First-principles data

Crystal  Symmetry  System  Functional  Result  lab value
monoclinic HfO2  -  (010) surface plane, 7.8 Å thick film  DFT (r2SCAN)  electron affinity 1.57 eV  HfO2 (phase not stated): electron affinity 2.7 eV
PtPd2NiGe4  Pm  -  PET-OMat-S (machine-learned potential)  shear modulus (Hill average) 44.51 GPa; Young's modulus (Hill average) 119.4 GPa  -
HfNb2TiC4  C2/m, no. 12  (010) surface plane, 4.7 Å thick film  DFT (LDA)  calculated band gap 0.00 eV  -
MgAl7  R-3m, no. 166  (11-20) surface plane, 7.2 Å thick film  DFT (PBEsol)  work function 3.92 eV  -